Computed values

## a-InGaZnO4, O atom (of those within 4 Å) whose 1s level changes most at an O vacancy (charge +2)
LAK with a full core hole on r²SCAN geometries results
remark: such values missed their lab check; a learned potential made the glass; some sites include a lasting rearrangement of the glass
shift of the centroid of the O K-edge absorption (relative to the same atom without the defect, mean over the 3 sites where it's bonded to 3 In): 0.03 eV
shift of the centroid of the O K-edge absorption (relative to the same atom without the defect, mean over the 7 sites where it's bonded to 1 In and 2 Ga): -0.14 eV
shift of the centroid of the O K-edge absorption (relative to the same atom without the defect, mean over the 8 sites where it's bonded to 1 In, 1 Ga and 1 Zn): 0.02 eV

## a-In-Zn-O (cation ratio In:Zn = 5:1), O atom (of those within 4 Å) whose 1s level changes most at an O vacancy (charge +2)
r²SCAN with half a core hole results
remark: such values missed their lab check; a learned potential made the glass; some sites aren't minima in HSE06; some sites include a lasting rearrangement of the glass
shift of the centroid of the O K-edge absorption (relative to the same atom without the defect, mean over the 8 sites where it's bonded to 3 In and 1 Zn): -0.24 eV
shift of the centroid of the O K-edge absorption (relative to the same atom without the defect, mean over the 13 sites where it's bonded to 4 In): -0.21 eV

## amorphous In-Ga-Zn oxide (In:Ga:Zn = 4:1:1), hydroxyl's O at interstitial H (charge +1)
r²SCAN with a full core hole results
remark: such values missed their lab check; a learned potential made the glass; some sites aren't minima in HSE06; some sites include a lasting rearrangement of the glass
shift of the centroid of the O K-edge absorption (relative to the same atom without the defect, mean over the 6 sites where it's bonded to 2 In and 1 Zn): 0.99 eV
shift of the centroid of the O K-edge absorption (relative to the same atom without the defect, mean over the 11 sites where it's bonded to 3 In): 0.99 eV

## a-In-Zn-O (cation ratio In:Zn = 1:2), hydroxyl's O at interstitial H (charge +1)
r²SCAN with a full core hole results
remark: such values missed their lab check; a learned potential made the glass; some sites aren't minima in HSE06; some sites include a lasting rearrangement of the glass
shift of the centroid of the O K-edge absorption (relative to the same atom without the defect, mean over 27 sites): 0.97 eV
shift of the centroid of the O K-edge absorption (relative to the same atom without the defect, lowest of 27 sites): 0.61 eV
shift of the centroid of the O K-edge absorption (relative to the same atom without the defect, highest of 27 sites): 1.31 eV
scatter (1σ) of the shift of the centroid of the O K-edge absorption (over 27 sites): 0.18 eV
shift of the centroid of the O K-edge absorption (relative to the same atom without the defect, mean over the 3 sites where it's bonded to 2 In): 0.89 eV
shift of the centroid of the O K-edge absorption (relative to the same atom without the defect, mean over the 6 sites where it's bonded to 2 In and 1 Zn): 1.04 eV